crystal & symmetry & case & functional & remark & result \\
\hline
h-BN & P6$_{3}$/mmc, no. 194 & Al-C pair (AlB–CB), at the measured lattice, charge -1, C1 symmetry, local vibrational mode: the only one & r²SCAN & the defect's name may not fit its relaxed structure; may lie within the host's longitudinal optical band & harmonic wavenumber 1558 cm-1 \\
HfO2 & Pca21 & C on O's site next to Y on Hf's site, charge +1, at a 3-fold site of O, C1 symmetry, local vibrational mode: the only one & HSE06 at r2SCAN's lattice & its lab check passed, but had no case like this & harmonic wavenumber 976 cm-1 \\
ordered Hf$_{0.5}$Zr$_{0.5}$O$_{2}$ & Pc, no. 7 & Al-N pair (AlHf–NO), polar orthorhombic phase, Hf and Zr in alternate (001) planes, charge +3, at a 3-fold site of O, C1 symmetry, local vibrational mode: the 2nd highest of 2, an asymmetric O-N-O stretch & r²SCAN & its lab check passed, but had no case like this & harmonic wavenumber 951 cm-1; harmonic wavenumber (¹⁵N in place of ¹⁴N at the defect's N) 933 cm-1 \\
α-cristobalite SiO$_{2}$(101) surface with 4.9 single silanol groups per nm² & - & band of the Si-O stretch of OH bonded to Si (mixed with the motion of the slab's own bonds; the lower in wavenumber of 2 such; one mode per cell) at the reacting site before the step O-HfCl3* + H2O2 → O-HfCl2(OOH)* + HCl (earlier: HfCl4 binds at O-H and loses Cl as HCl), 1.6 nm² cell & HSE06-D3(BJ) & such values missed their lab check in r2SCAN+rVV10 & harmonic wavenumber 944 cm-1 \\
pristine W(110) & - & band of the bend of CH bonded to two C and W (the lower in wavenumber of 2 such; 2 modes per cell) at the reacting site after the step RuCp2 → Ru(C5H5)* + C5H5*, 1.1 nm² cell & r2SCAN+rVV10 & such values missed their lab check in r2SCAN+rVV10; the product may have lower forms & harmonic wavenumber (intensity-weighted mean) 718 cm-1 \\
bare Al(111) & - & band of the rock of CH3 bonded to N (the 2nd highest in wavenumber of 3 such; one mode per cell) at the reacting site after the step SiMe3* → SiMe2* + Me* (earlier: SiMe3(NMe2) dissociates at its bond to NMe2), 1.1 nm² cell & r2SCAN+rVV10 & such values missed their lab check in r2SCAN+rVV10; the product may have lower forms & harmonic wavenumber 1163 cm-1; harmonic wavenumber with D in place of H 950 cm-1 \\
hydroxylated α-Al2O3(0001), with 15.3 bridging OH per nm² & - & band of the bend of OH bonded to two Al (the 3rd highest in wavenumber of 3 such; 2 modes per cell) at the reacting site before the step Ru(dmbd)(CO)3 → Ru(dmbd)(CO)2* + CO (dmbd = 2,3-dimethylbutadiene), 1.4 nm² cell & rev-vdW-DF2 & such values missed their lab check in r2SCAN+rVV10; less sure, as it couples to atoms that were held & harmonic wavenumber (intensity-weighted mean) 749 cm-1 \\
bare Mo(110) & - & band of the umbrella of CH3 bonded to three Mo (one mode per cell) at the reacting site after the step AlMe3 → AlMe2* + Me*, 1.1 nm² cell & GGA-PBEsol & such values missed their lab check in r2SCAN+rVV10; the product may have lower forms & harmonic wavenumber 1187 cm-1 \\
Si(100)-(2×1), with one H on each dimer atom & - & band of the bend of CH bonded to two C (mixed with the C-C stretch of CH bonded to two C; bend of CH bonded to two C and Si; the 4th highest in wavenumber of 7 such; one mode per cell) at the reacting site after the step Si-H* + CoCp2 → Si-C5H5* + CoH(C5H5), 1.2 nm² cell & GGA-PBEsol & the product may have lower forms & harmonic wavenumber 956 cm-1 \\
β-Si$_{3}$N$_{4}$(10$\bar{1}$0) with 4.5 NH$_{2}$/nm² and 4.5 NH/nm² & - & band of the symmetric N-H stretch of hydrogen-bonded NH2 bonded to Si (4 modes per cell) at the reacting site before the step N-H* + Hf(NMe2)4 → N-Hf(NMe2)3* + HNMe2, 1.3 nm² cell & GGA-PBEsol & such values missed their lab check in r2SCAN+rVV10 & harmonic wavenumber (intensity-weighted mean) 3264 cm-1 \\
Ge & - & Si-Li pair (Si$_\text{Ge}$–Li$_\text{i}$), at the measured lattice, charge +1, C2v symmetry, local vibrational mode: the 3rd highest of 6 & r²SCAN & - & harmonic wavenumber 381 cm-1; harmonic wavenumber (64-site cell, one k-point) 380 cm-1; harmonic wavenumber (⁶Li in place of ⁷Li at the defect's Li) 407 cm-1 \\
Si0.5Ge0.5(100), with OH on each dimer's Si and H on its Ge, on alternate sides of the row & - & band of the Si-O stretch of OH bonded to Si (mixed with the motion of the slab's own bonds; bend of OH bonded to Si; 2 modes per cell) at the reacting site after the step O-H* + HfCl4 → O-HfCl3* + HCl, 1.2 nm² cell & rev-vdW-DF2 & one random arrangement of the alloy; the product may have lower forms & harmonic wavenumber (intensity-weighted mean) 866 cm-1 \\
amorphous InGaZnO4 with 6.9 OH per nm² & - & band of the scissor of SiH2 bonded to N and O (one mode per cell) at the reacting site before the step O-SiH2(NHtBu)* + H2O → O-SiH2(OH)* + tBuNH2 (earlier: SiH2(NHtBu)2 binds at O-H and loses NHtBu as tBuNH2), 1.2 nm² cell & GGA-PBEsol & such values missed their lab check in r2SCAN+rVV10; one small patch, and a learned potential made the glass & harmonic wavenumber 897 cm-1 \\
β-Ga2O3 & C2/m & C on O's site next to N on O's site, charge +1, at a 3-fold site of O, C1 symmetry, local vibrational mode: the highest of 2, mainly a stretch of N-C & HSE06 at r2SCAN's lattice & its lab check passed, but had no case like this & harmonic wavenumber 1521 cm-1 \\
GaN & - & Ca-Be pair (Ca$_\text{Ga}$–Be$_\text{i}$), charge +1, C1 but nearly Cs symmetry, local vibrational mode: the highest of 9 found about its light atoms, mainly a stretch of N-Be & HSE06 at r2SCAN's lattice & further local modes may be missing & harmonic wavenumber 1012 cm-1 \\
GaP & - & H interstitial defect (H$_\text{i}$), charge +1, C3v symmetry, local vibrational mode: the 2nd highest of 4, 2-fold degenerate & RPBE at r2SCAN's lattice & - & harmonic wavenumber (64-site cell, one k-point) 432 cm-1 \\